{"compound": "AlIn3Sb4 at a strain of −0.6%", "method": "HSE with spin-orbit coupling, exact exchange interpolated by composition", "lowest X- or L-valley energy relative to the Γ conduction-band minimum [eV]": 0.339}
{"compound": "Ga3InAs2Sb2 at −2% strain", "method": "HSE with spin-orbit coupling, exact exchange interpolated by composition", "lowest X- or L-valley energy relative to the Γ conduction-band minimum [eV]": 0.170}
{"compound": "GaInSb2 at +1.5% strain", "method": "HSE with spin-orbit coupling, exact exchange interpolated by composition", "lowest X- or L-valley energy relative to the Γ conduction-band minimum [eV]": 0.386}
{"compound": "In2AsP at a strain of +0.6%", "method": "HSE with spin-orbit coupling, exact exchange interpolated by composition", "lowest X- or L-valley energy relative to the Γ conduction-band minimum [eV]": 0.998}